Calculated properties

According to WC, Zr3TiNb2Sb2 in I4mm, No. 107 (remark: doubtful: it includes the strain energy of another functional's geometry) has an energy of mixing from Ti2NbSb and Zr2NbSb in the P4/mmm structure of 21.45 meV/atom.